[DFT-PBEsol] HoLiO₂ in R3̄m: shear modulus (Hill average) = 41.39 GPa, Young's modulus (Hill average) = 107.6 GPa, elastic constant C11 = 234.5 GPa, elastic constant C12 = 73.14 GPa, elastic constant C13 = 35.46 GPa, elastic constant C33 = 113.2 GPa
[DFT-PBEsol] Mn₃P in I4̄, uniaxially strained by -0.8% along [001]: mean transverse strain = 0.239 %